Computed values

Crystal  Symmetry  Case  Theory  Remark  Result
Ta2NbWC3  #160  -  HISS  -  density of states within about 0.4 eV of the Fermi level 0.288 states/eV per atom
Zn3Si2GeP6  #5  -  DFT-HSE06  -  density 3.648 g/cm³; mean distance to the nearest neighbour 2.301 Å; lattice constant a 12.22 Å; lattice constant b 5.306 Å; lattice constant c 7.646 Å; β of the conventional cell 110.3 °
Ti6CN2(001) surface  #136  film thickness 18.2 Å  DFT-HSE06  -  work function 3.01 eV
HfSeHBr  -  neutral vacancy on the selenium sublattice (VSe) in a sheet, 36-site supercell  DFT-HSE06  doubtful  ionization potential 5.43 eV
TiMo3S6Te2  #1  -  DFT (LDA)  -  density of states within about 0.4 eV of the Fermi level 0.385 states/eV per atom
ZrSiS  P4/nmm  As substituting for Si, 1 in 8  DFT-r2SCAN  -  lattice constant a 3.571 Å; lattice constant c 8.088 Å; mean distance from the doped site to its 8 nearest neighbours 2.703 Å; change in volume per atom 0.518 %
Sn2SSe3  R-3m  sheet, 2 layers  HSE06+D3  -  calculated band gap 1.39 eV
Hf2TiTe6  #148  nanosheet, 1-layer  HSE06+D3(BJ)  doubtful: it includes the strain energy of another functional's geometry  formation energy -0.71 eV/atom
RbNbCl6  R-3m  (11-20) surface, 14.4 Å film  DFT-PBEsol  -  ionization potential 7.29 eV
BaMnCoP2  I-4m2  (100) surface, 3.8 Å film  DFT-HSE06  doubtful  work function 3.76 eV
CoRh7Al8  Cmmm  middle pair  optB88-vdW  -  density of states within about 0.4 eV of the Fermi level 0.366 states/eV per atom
TaWS2Se2  #6  bromine-on-selenium substitution (BrSe) (site 1 of 4), substituted fraction x = 1/8  rev-vdW-DF2  -  substitution energy 0.51 eV
Zr3HfO8  #25  nitrogen-on-oxygen substitution (NO) (site 1 of 6), x_N = 12.5%  DFT-r2SCAN  -  net spin moment of the cell 0.999 μB
O3-NaTiS2  R-3m  (11-20) surface, 6.9 Å film  DFT-HSE06  doubtful  calculated smallest direct gap 0.564 eV
Hf5ZrCo4  #123  nickel-on-cobalt substitution (NiCo) (14-fold site), substituted fraction x = 1/16  DFT-PBEsol  -  lattice constant a 3.140 Å; lattice constant c 16.62 Å; mean distance from the doped site to its 14 nearest neighbours 2.886 Å; change in volume per atom 0.074 %
Mo2VO6(001) surface  #136  film thickness 12.5 Å  DFT-HSE06  doubtful  calculated band gap 0.00 eV